Calculated properties

According to a mean-field microkinetic model on RPBE//rev-vdW-DF2 (worse than guessing on published processes), thermal ALD of Rh on Rh(111) using Rh(Me-amd)(CO)₂ and H₂O₂ (doses: 10 Pa for 2 s then 100 Pa for 10 s, with 5 s purges, Me-amd: N,N'-dimethylacetamidinate) (remark: this model missed its lab check; depends on steps whose barriers are unknown; the model has no sink for the precursor's carbon, so any that stays limits growth; no sign that the precursor is stable; the window has gaps; near this end, growth that counts as self-limited may still rise with the dose) has an upper edge of the ALD window within the scanned range of 50 to 400 °C of 350 °C.
According to a mean-field microkinetic model on rev-vdW-DF2 (worse than guessing on published processes), Ru deposition on an Ru(0001) substrate by thermal ALD with sequential exposures to RuF₅ and then CH₃OH (doses: 10 Pa for 2 s then 100 Pa for 10 s, with 5 s purges) (remark: this model missed its lab check; the film may be impure; by-products leave only because the model's crowding weakens their binding; near this end, a gap in growth may be false, as a full layer can jam in the model) has an upper edge of the ALD window within the scanned range of 50 to 400 °C of 200 °C.